Computed values

Fe₃GaSi₂ (P6/mmm) was studied in DFT (r2SCAN), where its DOS near E_F (about ±0.4 eV) equals 0.428 states/eV per atom, its spin polarization ratio near the Fermi energy equals -23.28 % and its highest spin magnetic moment among all atomic sites equals 1.923 Bohr magnetons.
I replacing S (site 2 of 3) in a sheet of MoVS₃Se (8.33% I substitution) was studied in DFT (r2SCAN), where its DOS near E_F (about ±0.4 eV) equals 0.444 states/eV per atom.
Si replacing Pt in γ′-Pt₃Al (8.33% Si substitution) was studied in DFT-PBEsol, where its DOS near E_F (about ±0.4 eV) equals 0.246 states/eV per atom.
Ta₃B₄ (Immm) was studied in DFT (r2SCAN), where its DOS near E_F (about ±0.4 eV) equals 0.258 states/eV per atom.
Within rev-vdW-DF2, Rb2NaHgF6 (Fm-3m) (remark: doubtful: the cells may differ in a second way, such as a distortion that only some of them made, so their differences needn't come from the stated change) is found to have a DOS near E_F (about ±0.4 eV) of 0.497 states/eV per atom.
Within N12, In substituting for Al in Hf3AlN (Cmcm) (1 in 6) (remark: doubtful: the cell isn't fully relaxed) is found to have a DOS near E_F (about ±0.4 eV) of 0.489 states/eV per atom.
Pt₅Ag₃ (Cmmm) was studied in DFT (r2SCAN), where its DOS near E_F (about ±0.4 eV) equals 0.775 states/eV per atom.
Within DFT-PBEsol, Ga replacing vanadium in A15 V₃Pd (Pm3̄n) (substituted fraction x = 1/24) is found to have a DOS near E_F (about ±0.4 eV) of 1.220 states/eV per atom.
Bi replacing Si in Hf₂IrSi₂ (C2/m) (substituted fraction x = 1/12) was studied in SOGGA, where its DOS near E_F (about ±0.4 eV) equals 0.367 states/eV per atom.
Si replacing Ge (5-fold site) in CaPdPtGe₂ (Cmme) (substituted fraction x = 1/12) was studied in DFT (r2SCAN), where its DOS near E_F (about ±0.4 eV) equals 0.448 states/eV per atom.
Within r2SCAN+SOC, Ir replacing In in B1 InAs (substituted fraction x = 1/16) is found to have a DOS near E_F (about ±0.4 eV) of 0.468 states/eV per atom.
A neutral Al-site vacancy (site 4 of 4) in Ni₃Al₈ (C2/m) (calculated in a cell of 33 atoms) was studied in MVS, where its DOS near E_F (about ±0.4 eV) equals 0.439 states/eV per atom.
AuAl (I4/mcm) was studied in optPBE-vdW, where its DOS near E_F (about ±0.4 eV) equals 0.273 states/eV per atom.
W replacing Nb in C40 NbGe₂ (substituted fraction x = 1/9) was studied in DFT-PBEsol, where its DOS near E_F (about ±0.4 eV) equals 0.358 states/eV per atom.
Co substituting for Cu in Ag7Cu (Fm-3m) (1 in 4) was studied in DFT (r2SCAN), where its DOS near E_F (about ±0.4 eV) equals 0.273 states/eV per atom, its spin polarization ratio near the Fermi energy equals -4.70 %, its M_tot per cell equals 2.046 Bohr magnetons and its highest spin magnetic moment among all atomic sites equals 2.063 Bohr magnetons.
A neutral Cu vacancy in InAuCuBi (P3m1) (36-atom cell) was studied in hybrid DFT (HSE06), where its DOS near E_F (about ±0.4 eV) equals 0.329 states/eV per atom.
A neutral Pt-on-Fe antisite defect (next to 4 Co and 10 Fe) in Fe₉Co₂Pt (P4/mmm) (calculated in a cell of 24 atoms) was studied in optB88-vdW, where its DOS near E_F (about ±0.4 eV) equals 0.784 states/eV per atom, its spin polarization ratio near the Fermi energy equals -42.76 %, its M_tot per cell equals 53.46 Bohr magnetons and its highest spin magnetic moment among all atomic sites equals 2.729 Bohr magnetons.
ZnAl (P4/mmm) was studied in HISS, where its DOS near E_F (about ±0.4 eV) equals 0.278 states/eV per atom.
In replacing Al in MnAl (Pm3̄m) (substituted fraction x = 1/16) was studied in hybrid DFT (HSE06), where its DOS near E_F (about ±0.4 eV) equals 0.303 states/eV per atom, its spin polarization ratio near the Fermi energy equals -36.47 %, its M_tot per cell equals 53.41 Bohr magnetons and its highest spin magnetic moment among all atomic sites equals 3.502 Bohr magnetons.
Zn substituting for Cr in rock-salt CrN (Fm-3m) (1 in 16) was studied in DFT (r2SCAN) (remark: not the ground state), where its DOS near E_F (about ±0.4 eV) equals 0.493 states/eV per atom, its spin polarization ratio near the Fermi energy equals 88.53 %, its M_tot per cell equals 43.56 Bohr magnetons and its highest spin magnetic moment among all atomic sites equals 2.626 Bohr magnetons.
Within DFT (r2SCAN), Mg₅PdZn₂ (Fmmm) is found to have a DOS near E_F (about ±0.4 eV) of 0.303 states/eV per atom.
A neutral Co-site vacancy (site 1 of 3) in Ti₂CoCu (P4mm) (calculated in a cell of 48 atoms) was studied in DFT-PBEsol, where its DOS near E_F (about ±0.4 eV) equals 0.958 states/eV per atom, its spin polarization ratio near the Fermi energy equals -4.09 %, its M_tot per cell equals 3.887 Bohr magnetons and its highest spin magnetic moment among all atomic sites equals 0.502 Bohr magnetons.
P replacing N (site 2 of 3) in Cr₃N₂ (C2/m) (substituted fraction x = 1/18) was studied in DFT-PBEsol, where its DOS near E_F (about ±0.4 eV) equals 0.847 states/eV per atom, its spin polarization ratio near the Fermi energy equals 0.82 %, its M_tot per cell equals 0.278 Bohr magnetons and its highest spin magnetic moment among all atomic sites equals 0.477 Bohr magnetons.
Within DFT-PBEsol, Pt substituting for Ni (next to 8 Ni and 4 Si) in VNi6Si (P4/mmm) (16.7% Pt) (remark: doubtful: the average over energy may be far from the value at the Fermi level itself, and can even change the other way) is found to have a DOS near E_F (about ±0.4 eV) of 0.880 states/eV per atom.